formula  symmetry  case  method  remark  result
Pb13SbSn2S16  P1  -  HSE06  -  theoretical HOMO-LUMO gap 0.000 eV
Au₂Ag₆Sb  Immm  (010) face, 13.0 Å thick  r²SCAN  -  theoretical energy gap 0.00 eV
HfSnS₃Se  Imm2  (110) face, 15.6 Å thick  TASK  -  theoretical energy gap 1.26 eV
TiPd₂  I4/mmm  point defect In_Pd, site fraction 1/18  r²SCAN  -  energy of substitution -0.19 eV
CaLa₂CSn  P4/mmm  neutral point defect Laᵢ, 30-atom supercell, elemental reference states  r²SCAN+SOC  -  formation enthalpy 3.77 eV
InGa₅Al₂P₈  Pm  neutral point defect Pᵢ, 32-atom supercell, elemental reference states  PET-OMAD-S (machine-learned potential)  -  formation enthalpy 2.88 eV
LaVNiP₂  I4̄m2  -  PBEsol+DMFT  -  highest long-lived on-site d-electron moment in the paramagnetic (PM) phase 0.790 μ_B; largest instantaneous d-shell moment m_inst 1.996 μ_B
HfZr3VN5  I4mm  (110) surface, 4.5 Å film  HSE06  not the ground state  vacuum work function 2.39 eV